Computed values

DFT (LDA) gives a (110)-oriented MgWRh₂ surface [No. 123] (10.1 Å film) a density of electronic states g(E) within roughly 0.2 eV on either side of the Fermi level of 0.597 states/eV per atom.
r²SCAN+D3(BJ) gives CdAs2 [P41212] an enthalpy of formation of -0.11 eV per atom. Experimentally, CdAs2 (I4122) has a formation enthalpy of -17.6 kJ/mol (298.15 K).